{"compound": "H interstitial in low-density amorphous InGaZnO4 (5.24 g/cm³)", "system": "168-atom supercell, sample 8", "method": "DD-PBE0 + transition-state theory with r²SCAN prefactors", "remark": "a learned potential made the glass; the activation energy is too high, to judge by measurements", "log10 diffusion coefficient (cm²/s) of the defect with charge +1 at T = 100 °C": -22.7, "log10 diffusion coefficient (cm²/s) of the defect with charge +1 at T = 200 °C": -18.4, "log10 diffusion coefficient (cm²/s) of the defect with charge +1 at T = 300 °C": -15.5, "log10 diffusion coefficient (cm²/s) of the defect with charge +1 at T = 400 °C": -13.5}